Formula & Case & Method & Remark & Result \\
\hline
bare Ru(0001) & bis(cyclopentadienyl)dimethylhafnium adsorbed on a full inhibitor layer of acetylacetone (enol) (bound by Hacac → C5H7O2* + ½ H2; 2.5 per nm²), 1.57 nm² cell & transition-state theory on rev-vdW-DF2//r2SCAN+rVV10 & not checked against measurements; with estimated vibrations & E$_a$(molecular desorption, 250 °C) in the Arrhenius rate law 0.70 eV; log10 k$_{des}$ (k$_{des}$ in s⁻¹) for desorption of the intact molecule at 150 °C 9.5; log10 k$_{des}$ (k$_{des}$ in s⁻¹) for desorption of the intact molecule at 250 °C 11.1; log10 k$_{des}$ (k$_{des}$ in s⁻¹) for desorption of the intact molecule at 350 °C 12.2 \\
amorphous HfO$_2$ surface with an OH density of 6.7 nm⁻² & reaction O-H* + Hf(MeCp)2Me2 → O-Hf(MeCp)Me2* + MeCpH (Hf(MeCp)2Me2 = dimethylbis(methylcyclopentadienyl)hafnium) at a full inhibitor layer of acetylacetone (enol) (bound by Hacac + OH* → C5H7O2* + H2O; 3.3 per nm²), 1.19 nm² supercell, gas pressure 10 Pa & transition-state theory on ωB97M-V//r2SCAN+rVV10 & not checked against measurements; from a constrained structure, not a true saddle; one patch of a glass that a learned potential made; the final products' energy is unknown; with estimated vibrations & log10 of net reaction events per site per second at 150 °C, disregarding competing reactions -51.5; log10 of net reaction events per site per second at 250 °C, disregarding competing reactions -42.2; log10 of net reaction events per site per second at 350 °C, disregarding competing reactions -35.8 \\
OH-terminated disordered RuO$_2$ layer on Ru(0001) at 3.8 OH/nm², modelling native ruthenium oxide & reaction HfCp2Cl2 → Hf(C5H5)Cl2* + C5H5* (with further changes of bonds; HfCp2Cl2 = dichlorobis(cyclopentadienyl)hafnium), 1.57 nm² supercell & rev-vdW-DF2//r2SCAN+rVV10 & not checked against measurements; its electronic state is in doubt; one patch of a glass that a learned potential made; other bonds change too & ΔE$_r$ for forming the adsorbed products from the non-interacting reactants -1.41 eV \\
amorphous Al$_2$O$_3$ surface with an OH density of 7.2 nm⁻² & reaction MoF6 → MoF5* + F* at a full inhibitor layer of bis(dimethylamino)dimethylsilane (bound by SiMe2(NMe2)2 + H* → SiC4H12N* + C2H7N; 1.8 per nm²), 1.11 nm² supercell & optB88-vdW//r2SCAN+rVV10 & not checked against measurements; from a constrained structure, not a true saddle; one patch of a glass that a learned potential made; other bonds change too; the slab has a lower form; the top may be a constrained point on the way into the layer & change in transition-state energy due to the inhibitor (inhibited − uninhibited, most favorable site on each) 0.26 eV \\